{"formula": "reaction Ir(MeCp)(cod)* → Ir(cyclo[CCH2CH2CHCHCH2CH2CH])(MeCp)* + H* on Ir(111) precovered with 7.4 O per nm²", "case": "1.61 nm² cell, cod: 1,5-cyclooctadiene", "xc": "harmonic transition-state theory on RPBE//rev-vdW-DF2", "remark": "includes a transfer of charge that depends on the cell, and is probably overstated; may be too fast, as any rise to the separated fragments isn't counted; the reactant is unbound in this method, so this means little", "log₁₀ of the forward rate constant kf (s⁻¹) at 200 °C": -6.3, "log₁₀ of the forward rate constant kf (s⁻¹) at 300 °C": -2.9, "log₁₀ of the forward rate constant kf (s⁻¹) at 400 °C": -0.6}
{"formula": "reaction Mo(CH2CHCH2)Cp(CO)2* → Mo(cyclo[CCHCHCHCH])(CH2CHCH2)(CO)2* + H* on Mo(321)", "xc": "harmonic transition-state theory on optB88-vdW//rev-vdW-DF2", "remark": "the same calculation in rev-vdW-DF2 missed its lab check on barriers; an adsorbate's ring lies on the surface, and has nearly left its metal", "log₁₀ of the forward rate constant kf (s⁻¹) at 200 °C": 3.9, "log₁₀ of the forward rate constant kf (s⁻¹) at 300 °C": 5.5, "log₁₀ of the forward rate constant kf (s⁻¹) at 400 °C": 6.6, "log10 of the site-normalized backward rate constant in s⁻¹ at unit coverages, 300 °C": -3.6}
{"formula": "reaction Ni(dmap)2* → Ni(CH3N(CH3)CH2C(CH3)O)(dmap)* + H* on Al/Ni-terminated NiAl(110) precovered with 4.9 C2H5 per nm²", "case": "1.64 nm² cell, dmap: 1-dimethylamino-2-propoxide", "xc": "harmonic transition-state theory on optB88-vdW//rev-vdW-DF2", "remark": "the same calculation in rev-vdW-DF2 missed its lab check on clean surfaces' barriers; the barrier may be too high, as the path starts above the reactants' lowest state; may be too fast, as any rise to the separated fragments isn't counted", "log₁₀ of the forward rate constant kf (s⁻¹) at 200 °C": 1.7, "log₁₀ of the forward rate constant kf (s⁻¹) at 300 °C": 3.6, "log₁₀ of the forward rate constant kf (s⁻¹) at 400 °C": 5.0, "log10 of the reactive uptake coefficient at 300 °C, excluding site blocking by the layer": -5.1}
{"formula": "RhCl(CO)2(a) → RhCl(CO)(a) + CO(a) on the rhodium (100) surface", "xc": "harmonic transition-state theory on RPBE//rev-vdW-DF2", "remark": "it probably has a faster way to split", "log₁₀ of the forward rate constant kf (s⁻¹) at 200 °C": 12.4, "log₁₀ of the forward rate constant kf (s⁻¹) at 300 °C": 12.4, "log₁₀ of the forward rate constant kf (s⁻¹) at 400 °C": 12.5, "log10 of the site-normalized backward rate constant in s⁻¹ at unit coverages, 300 °C": 8.8, "log10 of the reaction probability per gas-surface collision at 300 °C": 0.0}
{"formula": "the reaction HI* → H* + I* on Ru(0001) precovered with 2.0 CH2CHCHCH2 per nm²", "case": "1.02 nm² cell", "xc": "harmonic transition-state theory on optB88-vdW//rev-vdW-DF2", "remark": "the same calculation in rev-vdW-DF2 missed its lab check on clean surfaces' barriers", "log₁₀ of the forward rate constant kf (s⁻¹) at 200 °C": 11.1, "log₁₀ of the forward rate constant kf (s⁻¹) at 300 °C": 11.4, "log₁₀ of the forward rate constant kf (s⁻¹) at 400 °C": 11.6, "log10 of the site-normalized backward rate constant in s⁻¹ at unit coverages, 300 °C": -9.0}
{"formula": "loss of one CH3CH(CH2)CH3 ligand from Al(CH3CH(CH2)CH3)3F* to form Al(CH3CH(CH2)CH3)2F* + CH3CH(CH2)CH3* on the aluminum/ruthenium-terminated RuAl(110) facet", "xc": "harmonic transition-state theory on rev-vdW-DF2", "remark": "this method missed its lab check on barriers", "log₁₀ of the forward rate constant kf (s⁻¹) at 200 °C": 10.2, "log₁₀ of the forward rate constant kf (s⁻¹) at 300 °C": 10.8, "log₁₀ of the forward rate constant kf (s⁻¹) at 400 °C": 11.2, "log10 of the site-normalized backward rate constant in s⁻¹ at unit coverages, 300 °C": -0.3}
{"formula": "CH3CH(CH3)N* → CH3CH(CH2)N* + H* on Co/Si-terminated CoSi2(110)", "xc": "harmonic transition-state theory on rev-vdW-DF2", "remark": "this method missed its lab check on barriers", "log₁₀ of the forward rate constant kf (s⁻¹) at 200 °C": 1.3, "log₁₀ of the forward rate constant kf (s⁻¹) at 300 °C": 3.3, "log₁₀ of the forward rate constant kf (s⁻¹) at 400 °C": 4.6, "log10 of the site-normalized backward rate constant in s⁻¹ at unit coverages, 300 °C": 6.7}